Simulation summary

[r²SCAN+rVV10] monoclinic Lu₂NBr₃ in C2/m: E_f = -2.05 eV per atom
[r²SCAN+rVV10] monoclinic Tl₂UPuS₄ in P2/m: E_f = -1.43 eV per atom
[r²SCAN+rVV10] monoclinic RbCuZrSe₃ in P2₁/m: E_f = -1.32 eV per atom
[r²SCAN+rVV10] tetragonal In₉SnTe₆ in I4/m: E_f = -0.24 eV per atom